Task: estimate the RPBE result for hexagonal hafnium germanide (Hf₅Ge₃) [P6₃/mcm] (remark: −2.87 eV and −3.15 eV on other faces).
Answer: O adsorption energy (RPBE) -3.143 eV

Q: What does r2SCAN+rVV10 give for orthorhombic lanthanum zinc oxide (La₅Zn₂O₂) [Ima2]?
A: The magnetization M is 0.00 Bohr magnetons per atom.

Task: estimate the r²SCAN result for the (011) surface of Mn3Fe [Pmmm].
Answer: surface energy per unit area 2.17 J/m^2

Task: estimate the r²SCAN result for hexagonal intermetallic ErIrSn [P6̄2m].
Answer: mean atomic volume 20.6 Å3/atom

Task: estimate the r²SCAN result for hexagonal intermetallic Hf₂Zr₃Ti [P6̄m2].
Answer: mean atomic volume 22.1 Å3/atom

Q: What does r²SCAN give for the (130) surface of Zr3SiN [Cmcm]?
A: The adsorption energy E_ads of H at the r2SCAN level is -1.562 eV.

Q: What does r2SCAN+rVV10 give for monoclinic intermetallic TiV [P2₁/m]?
A: The maximum local magnetic moment is 1.91 Bohr magnetons, the saturation magnetization is 0.00 T and the absolute value of the spin polarization at EF is 0.00 %.

Q: What does HSE give for tetragonal YAg₁₆Al₇B₈O₃₂ [I4̄]?
A: The mean atomic volume is 11.2 Å3/atom.

Q: What does r²SCAN give for gamma-CuI?
A: The G is 16 GPa and the modulus of elasticity in tension is 42 GPa.

Q: What does GGA-PBEsol give for the (40-3) surface of Ti8Si [C2/m]?
A: The surface energy per unit area is 2.11 J/m^2.

Task: estimate the the study of doping limits (r2SCAN, against HSE06's band edges) result for monoclinic HoInGe₂O₇ [C2].
Answer: n-type pinning energy below the CBM 0.12 eV and p-type Fermi level limit above Ev 1.56 eV

Q: What does r²SCAN give for hexagonal intermetallic TbIrIn [P6̄2m]?
A: The G is 39 GPa and the modulus of elasticity in tension is 106 GPa.